## gaseous Mn(CF3)(CO)4⁻, doublet, anion of: tetracarbonyl(trifluoromethyl)manganese
ωB97X-D3(BJ) results
lowest CO ligand spin population (Hirshfeld): 0.00
highest Hirshfeld spin population on one carbonyl ligand: 0.14

## gaseous Mo(vtms)(CO)4⁺, doublet, cation of: tetracarbonyl(vinyltrimethylsilane)molybdenum
ωB97X-D3(BJ) results
remark: a structure keeps a stray imaginary mode
lowest CO ligand spin population (Hirshfeld): 0.01
highest Hirshfeld spin population on one carbonyl ligand: 0.11